DFT results

crystal, symmetry, system, lab value, theory, remark, result
MgGeP2, "P-4m2, no. 115", "ε_[100] = -0.5%, uniaxial", "unstrained MgGeP2 (sphalerite, F-43m): band gap 2.0 eV", DFT (LDA), doubtful: the gap is so narrow that the bands may be crossed or inverted, calculated bandgap energy 0.09 eV
Y2ZnGe3, "P-6m2, no. 187", -, -, DFT-PBEsol, -, calculated bandgap energy 0.00 eV
LiCdInSe3, "Cm, no. 8", (001) plane strained biaxially by +1.2%, -, MACE-MPA-0 (machine-learned potential), -, energy relative to the unstrained structure 1.235 meV/atom; average in-plane stress (tensile positive) 0.586 GPa
hexagonal ZrO, -, -, -, DFT-PBEsol, without LO-TO splitting, highest-frequency Γ mode without LO–TO splitting 534 cm^-1
PbSe2, "I4/mcm, no. 140", (001) plane strained biaxially by -0.75%, -, DFT-PBEsol, -, cell volume per atom 26.0 Å^3/atom
Cu2CrS4, "I-42m, no. 121", 4 GPa, -, rVV10, -, cell volume per atom 18.1 Å^3/atom
Nb3B2, "P4/mbm, no. 127", -, -, DFT-PBEsol, -, minimum optical phonon frequency ω_min at the Γ point (imaginary modes negative) 191.1 cm^-1
AuAlTe2, "I-42d, no. 122", -, -, PBEsol+SOC, -, cell volume per atom 29.4 Å^3/atom
ZrReSn2S8, "C2/m, no. 12", -, -, DFT (LDA), -, heat of formation -0.80 eV per atom
BeCd3Te4, "Cm, no. 8", -, -, DFT-PBEsol, -, cell volume per atom 30.9 Å^3/atom
LaPt2CuSi2, "P-3m1, no. 164", -, -, r2SCAN+SOC, -, DOS within ~0.2 eV of E_F 0.485 states/eV per atom
LaIr2B2N, "I4/mmm, no. 139", -, -, DFT-PBEsol, -, heat of formation -1.00 eV per atom
ScZrCoZn, "P4mm, no. 99", strained +1.5% in shear between [001] and [100], -, DFT (LDA), -, calculated bandgap energy 0.00 eV
Au3SF2, Immm, +0.8% uniaxial strain along [100], -, r2SCAN+D3(BJ), without LO-TO splitting, highest-frequency Γ mode without LO–TO splitting 347 cm^-1
Al7P2Sb5, "R3m, no. 160", -, -, DFT-PBEsol, -, calculated minimum vertical band gap 0.238 eV
Nb2Mo4IrPt, "Pmmm, no. 47", -, -, DFT (LDA), -, DOS within ~0.2 eV of E_F 1.177 states/eV per atom